{"formula": "yttrium- and titanium-doped Pca2_1 Hf0.5Zr0.5O2 with the two dopants on 6.25% and 3.12% of the cation sites respectively and 1.56% of the O sites vacant for charge compensation", "case": "zero external stress, random alloy modelled by one Zr15Hf14Y2TiO63 SQS", "xc": "HSE06", "εr^S (static, mean)": 24.7, "clamped static relative permittivity along a (long axis)": 20.2, "static dielectric tensor component ε22 at constant strain": 24.9, "ε33^S (static, polar axis c)": 29.0}